Simulation summary

Within HSE06, As substituting for N (site 1 of 6) in Ta3Nb4CN6 (space group P3m1) (4.17% As) is found to have a density of states within about 0.4 eV of the Fermi level of 0.183 states/eV per atom. Within HSE06, a tetragonal WIr$_{2}$Ga(110) slab (space group P4/mmm, tetragonal) (8.0-Å-thick slab) is found to have a work function of 4.75 eV. tetragonal double perovskite Sr$_{2}$ZnWO$_{6}$ was studied in LDA (remark: doubtful: it includes the strain energy of another functional's geometry), where its formation energy equals -2.96 eV/atom. hexagonal Sc$_{3}$Hf$_{3}$MnTeSe (space group P-6, hexagonal) was studied in PBEsol, where its density of states within about 0.4 eV of the Fermi level equals 0.970 states/eV per atom, its spin polarisation near the Fermi level equals -0.28 %, its largest spin moment on one atom equals 0.538 μB, its magnetocrystalline anisotropy (positive for an easy axis) equals -0.044 meV/atom, its magnetocrystalline anisotropy per volume (positive for an easy axis) equals -0.362 MJ/m³ and its orbital moment of the most magnetic element equals -0.013 μB. Ta2CoSi2 (space group C2/m) was studied in PBEsol, where its formation energy equals -0.68 eV/atom. Within PBEsol, a hexagonal FeCo$_{7}$(11-20) slab (space group P-6m2, hexagonal) (3.7-Å-thick slab) is found to have a density of states within about 0.2 eV of the Fermi level of 1.180 states/eV per atom, a spin polarisation near the Fermi level of -73.82 % and a largest spin moment on one atom of 2.929 μB. N$_{\mathrm{P}}^{0}$ in trigonal V$_{4}$CP$_{2}$N (space group P-3m1, trigonal) (32-atom supercell, referenced to the pure elements) was studied in r2SCAN, where its formation energy equals 0.80 eV. tetragonal Hf$_{3}$Si$_{2}$ (space group P4/mbm, tetragonal) was studied in optB86b-vdW, where its density of states within about 0.4 eV of the Fermi level equals 0.669 states/eV per atom. Within HSE06, a monoclinic AuZn$_{5}$(010) slab (space group P2$_{1}$/m, monoclinic) (16.0-Å-thick slab) (remark: doubtful: it includes the strain energy of another functional's geometry) is found to have a surface energy of 0.95 J/m2. Within r2SCAN+SOC, a tetragonal Sc$_{5}$Sb$_{4}$S(110) slab (space group I4/mmm, tetragonal) (8.6-Å-thick slab) is found to have a density of states within about 0.2 eV of the Fermi level of 0.314 states/eV per atom. A neutral Se-on-Ta antisite (site 3 of 3) in Ta3MoS7Se (space group R3m) (36-atom cell, from the pure elements) was studied in LDA (remark: doubtful: it includes the strain energy of another functional's geometry), where its formation energy equals 4.57 eV. Within r2SCAN+SOC, v$_{\mathrm{N}}^{0}$ in trigonal Ca$_{9}$Bi$_{3}$N$_{2}$ (space group P-3m1, trigonal) (28-atom supercell, referenced to the pure elements) (remark: doubtful: it includes the strain energy of another functional's geometry) is found to have a formation energy of 4.23 eV. rhombohedral ordered Mg$_{0.25}$Cd$_{0.5}$Hg$_{0.25}$Te (space group R3m, rhombohedral) was studied in WC, where its hole mass (harmonic mean over directions) equals 0.120 m_e. A sheet of VSe2 (space group P-6m2) (1 layer) was studied in r2SCAN+D3(BJ), where its magnetic moment equals 0.33 μB/atom. Within r2SCAN, Ag$_{\mathrm{Ru}}$ (next to 11 Cu and 1 Ru) in monoclinic Ru$_{3}$Cu$_{8}$ (space group C2/m, monoclinic) (1/9 substitution) is found to have a density of states within about 0.4 eV of the Fermi level of 0.918 states/eV per atom. The (010) surface of Cd4S3Te (space group Cm) (10.6 Å film) was studied in HSE06, where its ionization potential equals 6.26 eV.